Simulation summary

When Ti (P63/mmc) is measured, the mean surface energy is 1.7 J/m². EAM (force field) gives the (10-10) surface of α-Ti (space group P63/mmc) (7.6 Å film) a γ_surf of 1.36 J m-2.
PBEsol+D3(BJ) predicts that a neutral Cu-on-Ga antisite in Ga2Cu2S3Se (space group C2, #5) (32-atom supercell, referenced to the pure elements) (remark: doubtful: it includes the strain energy of another functional's geometry) has a ΔEf of 1.81 eV.